Calculated properties

Q: What does GGA-PBEsol give for CuTe2 in Pa-3, no. 205 (crystal structure from r2SCAN)?
A: The ballistic conductance per area (across the (001) plane) is 0.372 ×10¹⁵ S/m², the ballistic conductance per area (across the (110) plane) is 0.370 ×10¹⁵ S/m² and the ballistic conductance per area (across the (111) plane) is 0.375 ×10¹⁵ S/m².

Task: estimate the r²SCAN result for ZrVP in Pnma, no. 62 (r2SCAN-optimized geometry with lattice parameters b < a < c).
Answer: ballistic conductance per area (across the (111) plane) 0.326 ×10¹⁵ S/m²

Task: estimate the HSE result for Al3Ir in P63/mmc, no. 194 (remark: not checked against measurements; the lattice has imaginary phonons at 295 K in one or more functionals).
Answer: ballistic conductance per area (across the (0001) plane) 0.322 ×10¹⁵ S/m², ballistic conductance per area (across the (10-10) plane) 0.229 ×10¹⁵ S/m², ballistic conductance per area (across the (11-20) plane) 0.230 ×10¹⁵ S/m², ballistic conductance per area (across the (10-11) plane) 0.248 ×10¹⁵ S/m² and ballistic conductance per area (mean over all planes) 0.261 ×10¹⁵ S/m²

Task: estimate the LAK result for CaMgPd in Pnma (r2SCAN structure, axes b < a < c).
Answer: ballistic conductance per area (across the (001) plane) 0.421 ×10¹⁵ S/m², ballistic conductance per area (across the (100) plane) 0.448 ×10¹⁵ S/m², ballistic conductance per area (across the (010) plane) 0.467 ×10¹⁵ S/m², ballistic conductance per area (across the (110) plane) 0.502 ×10¹⁵ S/m², ballistic conductance per area (across the (101) plane) 0.435 ×10¹⁵ S/m² and ballistic conductance per area (across the (011) plane) 0.477 ×10¹⁵ S/m²

Q: What does HSE give for eta-TiNi3 in P63/mmc, no. 194 (crystal structure from r2SCAN)?
A: The ballistic conductance per area (across the (0001) plane) is 0.234 ×10¹⁵ S/m², the ballistic conductance per area (across the (10-10) plane) is 0.163 ×10¹⁵ S/m², the ballistic conductance per area (across the (11-20) plane) is 0.163 ×10¹⁵ S/m² and the ballistic conductance per area (across the (10-11) plane) is 0.178 ×10¹⁵ S/m².

Q: What does LAK give for Heusler Pd2ZrAl in Fm-3m (remark: not checked against measurements; the lattice has imaginary phonons at 295 K in one or more functionals)?
A: The ballistic conductance per area (across the (001) plane) is 0.581 ×10¹⁵ S/m², the ballistic conductance per area (across the (110) plane) is 0.644 ×10¹⁵ S/m², the ballistic conductance per area (across the (111) plane) is 0.687 ×10¹⁵ S/m² and the ballistic conductance per area (mean over all planes) is 0.644 ×10¹⁵ S/m².

Task: estimate the r²SCAN with spin–orbit coupling result for SrCd2Ge2 in I4/mmm, no. 139 (crystal structure from r2SCAN).
Answer: ballistic conductance per area (across the (001) plane) 0.425 ×10¹⁵ S/m², ballistic conductance per area (across the (100) plane) 0.299 ×10¹⁵ S/m², ballistic conductance per area (across the (110) plane) 0.309 ×10¹⁵ S/m², ballistic conductance per area (across the (101) plane) 0.323 ×10¹⁵ S/m² and ballistic conductance per area (across the (111) plane) 0.320 ×10¹⁵ S/m²

Q: What does r²SCAN with spin–orbit coupling give for TiNi2Cu in Pmmn, no. 59 (with lattice parameters ordered a < b) (remark: not checked against measurements)?
A: The ballistic conductance per area (across the (001) plane) is 0.438 ×10¹⁵ S/m², the ballistic conductance per area (across the (100) plane) is 0.776 ×10¹⁵ S/m², the ballistic conductance per area (across the (010) plane) is 0.730 ×10¹⁵ S/m², the ballistic conductance per area (across the (110) plane) is 0.710 ×10¹⁵ S/m², the ballistic conductance per area (across the (101) plane) is 0.626 ×10¹⁵ S/m² and the ballistic conductance per area (across the (011) plane) is 0.555 ×10¹⁵ S/m².

Task: estimate the GGA-PBEsol result for YPt2Si in Pnma, no. 62 (structure relaxed with r2SCAN, axes chosen so that a > b > c).
Answer: ballistic conductance per area (across the (111) plane) 0.316 ×10¹⁵ S/m²

Q: What does GGA-PBEsol give for TiAl3-type TaPd3 (remark: not checked against measurements)?
A: The ballistic conductance per area (across the (001) plane) is 0.461 ×10¹⁵ S/m², the ballistic conductance per area (across the (100) plane) is 0.505 ×10¹⁵ S/m², the ballistic conductance per area (across the (110) plane) is 0.544 ×10¹⁵ S/m², the ballistic conductance per area (across the (101) plane) is 0.493 ×10¹⁵ S/m², the ballistic conductance per area (across the (111) plane) is 0.533 ×10¹⁵ S/m² and the ballistic conductance per area (mean over all planes) is 0.504 ×10¹⁵ S/m².

Task: estimate the HSE result for D019 MoRh3 in P63/mmc, no. 194 (remark: not checked against measurements; this method has a lower state, which isn't used).
Answer: ballistic conductance per area (across the (0001) plane) 0.843 ×10¹⁵ S/m², ballistic conductance per area (across the (10-10) plane) 0.696 ×10¹⁵ S/m², ballistic conductance per area (across the (11-20) plane) 0.702 ×10¹⁵ S/m², ballistic conductance per area (across the (10-11) plane) 0.849 ×10¹⁵ S/m² and ballistic conductance per area (mean over all planes) 0.793 ×10¹⁵ S/m²

Q: What does GGA-PBEsol give for LaRh3Si2 in Imma, no. 74 (r²SCAN meta-GGA geometry, axes labelled b, a, c from longest to shortest)?
A: The ballistic conductance per area (across the (001) plane) is 0.141 ×10¹⁵ S/m², the ballistic conductance per area (across the (100) plane) is 0.231 ×10¹⁵ S/m², the ballistic conductance per area (across the (010) plane) is 0.170 ×10¹⁵ S/m², the ballistic conductance per area (across the (110) plane) is 0.225 ×10¹⁵ S/m², the ballistic conductance per area (across the (101) plane) is 0.193 ×10¹⁵ S/m² and the ballistic conductance per area (across the (011) plane) is 0.153 ×10¹⁵ S/m².

Task: estimate the HSE result for YNiGa in Pnma, no. 62 (r2SCAN-optimized geometry with lattice parameters b < a < c).
Answer: ballistic conductance per area (across the (111) plane) 0.490 ×10¹⁵ S/m²

Q: What does r²SCAN give for Li7Ge2 in Cmmm, no. 65 (r²SCAN meta-GGA geometry, axes labelled b, a, c from longest to shortest)?
A: The ballistic conductance per area (across the (111) plane) is 0.204 ×10¹⁵ S/m².

Q: What does GGA-PBEsol give for La3Pd4Ge4 in Immm, no. 71 (r2SCAN-optimized geometry with lattice parameters a < b < c)?
A: The ballistic conductance per area (across the (001) plane) is 0.293 ×10¹⁵ S/m², the ballistic conductance per area (across the (100) plane) is 0.539 ×10¹⁵ S/m², the ballistic conductance per area (across the (010) plane) is 0.418 ×10¹⁵ S/m², the ballistic conductance per area (across the (110) plane) is 0.488 ×10¹⁵ S/m², the ballistic conductance per area (across the (101) plane) is 0.538 ×10¹⁵ S/m² and the ballistic conductance per area (across the (011) plane) is 0.417 ×10¹⁵ S/m².

Q: What does r²SCAN with spin–orbit coupling give for Y2Ir3Si5 in Ibam, no. 72 (r²SCAN meta-GGA geometry, axes labelled b, a, c from longest to shortest)?
A: The ballistic conductance per area (across the (111) plane) is 0.210 ×10¹⁵ S/m².

Task: estimate the r²SCAN with spin–orbit coupling result for LuB2C in Pbam, no. 55 (r²SCAN meta-GGA geometry, axes labelled b, a, c from longest to shortest).
Answer: ballistic conductance per area (across the (111) plane) 0.455 ×10¹⁵ S/m²

Task: estimate the GGA-PBEsol result for CaNi2Si2 in I4/mmm, no. 139 (crystal structure from r2SCAN).
Answer: ballistic conductance per area (across the (001) plane) 0.654 ×10¹⁵ S/m², ballistic conductance per area (across the (100) plane) 0.833 ×10¹⁵ S/m², ballistic conductance per area (across the (110) plane) 0.801 ×10¹⁵ S/m², ballistic conductance per area (across the (101) plane) 0.832 ×10¹⁵ S/m² and ballistic conductance per area (across the (111) plane) 0.813 ×10¹⁵ S/m²

Q: What does GGA-PBEsol give for LaMg3 in Fm-3m, no. 225 (crystal structure from r2SCAN)?
A: The ballistic conductance per area (across the (001) plane) is 0.436 ×10¹⁵ S/m², the ballistic conductance per area (across the (110) plane) is 0.448 ×10¹⁵ S/m² and the ballistic conductance per area (across the (111) plane) is 0.447 ×10¹⁵ S/m².

Q: What does HSE give for LaRe2Si2 in Imma, no. 74 (r2SCAN-optimized geometry with lattice parameters a < b < c)?
A: The ballistic conductance per area (across the (111) plane) is 0.269 ×10¹⁵ S/m².

Q: What does LAK give for L12 TiPd3 in Pm-3m (r2SCAN structure)?
A: The ballistic conductance per area (across the (001) plane) is 0.250 ×10¹⁵ S/m², the ballistic conductance per area (across the (110) plane) is 0.253 ×10¹⁵ S/m² and the ballistic conductance per area (across the (111) plane) is 0.252 ×10¹⁵ S/m².

Q: What does GGA-PBEsol give for Sc5Re2C7 in Cmmm, no. 65 (r²SCAN meta-GGA geometry, axes labelled b, a, c from longest to shortest)?
A: The ballistic conductance per area (across the (001) plane) is 0.267 ×10¹⁵ S/m², the ballistic conductance per area (across the (100) plane) is 0.344 ×10¹⁵ S/m², the ballistic conductance per area (across the (010) plane) is 0.0889 ×10¹⁵ S/m², the ballistic conductance per area (across the (110) plane) is 0.304 ×10¹⁵ S/m², the ballistic conductance per area (across the (101) plane) is 0.292 ×10¹⁵ S/m² and the ballistic conductance per area (across the (011) plane) is 0.263 ×10¹⁵ S/m².

Q: What does HSE give for BiReO4 in Cmcm, no. 63 (r2SCAN-relaxed structure, a < c < b)?
A: The ballistic conductance per area (across the (111) plane) is 0.438 ×10¹⁵ S/m².

Task: estimate the LAK result for MgAlSi in Pnma, no. 62 (r2SCAN-optimized geometry with lattice parameters b < a < c).
Answer: ballistic conductance per area (across the (001) plane) 0.551 ×10¹⁵ S/m², ballistic conductance per area (across the (100) plane) 0.256 ×10¹⁵ S/m², ballistic conductance per area (across the (010) plane) 0.650 ×10¹⁵ S/m², ballistic conductance per area (across the (110) plane) 0.571 ×10¹⁵ S/m², ballistic conductance per area (across the (101) plane) 0.393 ×10¹⁵ S/m² and ballistic conductance per area (across the (011) plane) 0.612 ×10¹⁵ S/m²

Task: estimate the r²SCAN result for YNiGa4 in Cmcm, no. 63 (r2SCAN-relaxed structure, a < c < b).
Answer: ballistic conductance per area (across the (111) plane) 0.516 ×10¹⁵ S/m²

Task: estimate the r²SCAN with spin–orbit coupling result for YPd2Si2 in I4/mmm (r2SCAN structure).
Answer: ballistic conductance per area (across the (001) plane) 0.816 ×10¹⁵ S/m², ballistic conductance per area (across the (100) plane) 0.556 ×10¹⁵ S/m², ballistic conductance per area (across the (110) plane) 0.542 ×10¹⁵ S/m², ballistic conductance per area (across the (101) plane) 0.618 ×10¹⁵ S/m² and ballistic conductance per area (across the (111) plane) 0.568 ×10¹⁵ S/m²

Q: What does GGA-PBEsol give for CuS2 in Pnnm, no. 58 (remark: not checked against measurements)?
A: The ballistic conductance per area (across the (111) plane) is 0.638 ×10¹⁵ S/m² and the ballistic conductance per area (mean over all planes) is 0.632 ×10¹⁵ S/m².

Task: estimate the r²SCAN with spin–orbit coupling result for Lu5In3 in P63/mcm, no. 193 (crystal structure from r2SCAN) (remark: a lower, magnetic state may exist).
Answer: ballistic conductance per area (across the (0001) plane) 0.299 ×10¹⁵ S/m², ballistic conductance per area (across the (10-10) plane) 0.251 ×10¹⁵ S/m², ballistic conductance per area (across the (11-20) plane) 0.262 ×10¹⁵ S/m² and ballistic conductance per area (across the (10-11) plane) 0.295 ×10¹⁵ S/m²

Task: estimate the r²SCAN result for YNiGe2 in Cmcm, no. 63 (r2SCAN-relaxed structure, a < c < b).
Answer: ballistic conductance per area (across the (001) plane) 0.569 ×10¹⁵ S/m², ballistic conductance per area (across the (100) plane) 0.546 ×10¹⁵ S/m², ballistic conductance per area (across the (010) plane) 0.377 ×10¹⁵ S/m², ballistic conductance per area (across the (110) plane) 0.542 ×10¹⁵ S/m², ballistic conductance per area (across the (101) plane) 0.548 ×10¹⁵ S/m² and ballistic conductance per area (across the (011) plane) 0.563 ×10¹⁵ S/m²

Task: estimate the r²SCAN result for Rh2Si in Pnma (remark: not checked against measurements).
Answer: ballistic conductance per area (across the (001) plane) 0.590 ×10¹⁵ S/m², ballistic conductance per area (across the (100) plane) 0.505 ×10¹⁵ S/m², ballistic conductance per area (across the (010) plane) 0.486 ×10¹⁵ S/m², ballistic conductance per area (across the (110) plane) 0.491 ×10¹⁵ S/m², ballistic conductance per area (across the (101) plane) 0.549 ×10¹⁵ S/m² and ballistic conductance per area (across the (011) plane) 0.529 ×10¹⁵ S/m²

Q: What does GGA-PBEsol give for Ta2Be in I4/mcm, no. 140 (remark: not checked against measurements)?
A: The ballistic conductance per area (across the (001) plane) is 0.870 ×10¹⁵ S/m², the ballistic conductance per area (across the (100) plane) is 0.574 ×10¹⁵ S/m², the ballistic conductance per area (across the (110) plane) is 0.604 ×10¹⁵ S/m², the ballistic conductance per area (across the (101) plane) is 0.794 ×10¹⁵ S/m², the ballistic conductance per area (across the (111) plane) is 0.759 ×10¹⁵ S/m² and the ballistic conductance per area (mean over all planes) is 0.708 ×10¹⁵ S/m².

Q: What does LAK give for ZrSiTe in P4/nmm, no. 129 (crystal structure from r2SCAN) (remark: without dispersion, so weakly bound layers or chains may lie too far apart)?
A: The ballistic conductance per area (across the (001) plane) is 0.0729 ×10¹⁵ S/m², the ballistic conductance per area (across the (100) plane) is 0.325 ×10¹⁵ S/m², the ballistic conductance per area (across the (110) plane) is 0.305 ×10¹⁵ S/m², the ballistic conductance per area (across the (101) plane) is 0.308 ×10¹⁵ S/m² and the ballistic conductance per area (across the (111) plane) is 0.296 ×10¹⁵ S/m².